crystal  symmetry  case  method  remark  result
β-gallia  -  chlorine interstitial (Cl_i)  r2SCAN  the spin is unsure; a lower state may be missing  N_unpaired (q = +3) 0.0; N_unpaired (q = +2) 1; N_unpaired (q = +1) 0.0; N_unpaired (q = -1) 0.0; Cl site-projected magnetic moment inside the PAW augmentation sphere, defect charge +2 0.30 μB
alpha-quartz SiO2  P3221  Sc on Si's site  r2SCAN  -  N_unpaired (q = +3) 0.0
zinc-blende boron monoarsenide  -  palladium at the boron position (PdB)  r2SCAN  the spin is unsure  N_unpaired (q = +1) 0.0; N_unpaired (q = 0) 1; N_unpaired (q = -1) 0.0; Pd site-projected magnetic moment inside the PAW augmentation sphere, defect charge 0 0.27 μB
MgAl2O4 spinel  Fd-3m  Nb on Al's site  r2SCAN  the spin is unsure  N_unpaired (q = +2) 0.0; N_unpaired (q = +1) 1; N_unpaired (q = 0) 2; N_unpaired (q = -1) 3; Nb site-projected magnetic moment inside the PAW augmentation sphere, defect charge +1 0.78 μB; Nb site-projected magnetic moment inside the PAW augmentation sphere, defect charge 0 1.48 μB
rhombohedral molybdenum(IV) sulfide  -  bismuth at the molybdenum position (BiMo)  r²SCAN+rVV10  -  N_unpaired (q = 0) 1; N_unpaired (q = -1) 0.0; N_unpaired (q = -2) 1; Bi site-projected magnetic moment inside the PAW augmentation sphere, defect charge 0 0.00 μB; Bi site-projected magnetic moment inside the PAW augmentation sphere, defect charge -2 0.01 μB
rutile MgF2  P42/mnm  Mn on Mg's site  r2SCAN  -  N_unpaired (q = +2) 3; N_unpaired (q = +1) 4; N_unpaired (q = 0) 5; Mn site-projected magnetic moment inside the PAW augmentation sphere, defect charge +2 2.80 μB; Mn site-projected magnetic moment inside the PAW augmentation sphere, defect charge +1 3.72 μB; Mn site-projected magnetic moment inside the PAW augmentation sphere, defect charge 0 4.62 μB